Calculated properties

[r2SCAN+rVV10] Al2O3 (amorphous, 7.2 surface OH per nm²), surface O atom (bonded to H and 2 Al, and to Zr of the adsorbate; donating an H bond to O; 1.2 Å below the adsorbate-free surface's top heavy atom) beside intact adsorbed Zr(NEtMe)4, θ = 0.45 nm⁻² (remark: one small patch, and a learned potential made the glass; the surface is metastable, as it has a lower form; at best metastable, as a reacted form is lower; a bond of the surface opens): internuclear distance of the oxygen-hydrogen bond = 1.00 Å, d_min(O–Al) = 1.92 Å, max. O-Al bond distance = 1.97 Å, O–Zr bond length to the adsorbate = 2.57 Å, d(H···O) of the donated H-bond = 1.69 Å